r2SCAN meta-GGA run on AlMg₃Ba₂Ge₄ [P-4m2, no. 115] finished: electrons per atom (filled shells, Ba 5p) = 6.0, band centre from the Fermi level (filled shells, Ba 5p) = -13.99 eV, electrons per atom (filled shells, Al 3p) = 2.1, band centre from the Fermi level (filled shells, Al 3p) = -4.30 eV, electrons per atom (filled shells, Ge 4s) = 1.7, band centre from the Fermi level (filled shells, Ge 4s) = -8.44 eV
r2SCAN meta-GGA run on GaPd₅Se [P4/mmm, no. 123] finished: electrons per atom (filled shells, Se 4p) = 4.3, band centre from the Fermi level (filled shells, Se 4p) = -5.49 eV